DFT results

Q: What does PBEsol ΔSCF on r2SCAN geometries give for a vacancy–Mg defect pair (v_O–Mg_Hf) in monoclinic HfO2 (charge -2, on the O site with 4 Hf at 2.14 to 2.25 Å, atom: O with 2 Hf at 1.99 to 2.07 Å and 1 Mg at 2.02 Å, 2.0 Å from the defect) (remark: such values missed their lab check)?
A: The ΔEB(O 1s) relative to the same site in the perfect lattice is -0.90 eV and the O 1s core-level binding energy shift relative to the average over O sites in the perfect crystal is -1.14 eV.

Q: What does r2SCAN ΔSCF on HSE06 geometries give for an O atom (bonded to 1 Si at 1.64 Å and 2 In at 2.15 to 2.23 Å; 3.2 Å from the defect's centre; 0.1 Å into the amorphous InGaZnO4 from the interface) at an O vacancy with added N (charge +3; spin moment 2 μB; 0.2 Å into the amorphous InGaZnO4 from the interface) in a stack of a-SiO2/a-InGaZnO4 stack (remark: atoms' shifts narrowly missed their lab check; one small model of the interface; the mean of any spin-split line; includes a wider rearrangement of the stack; atoms move off their sites)?
A: The O 1s core-level shift relative to the same atom in the defect-free structure is 1.49 eV.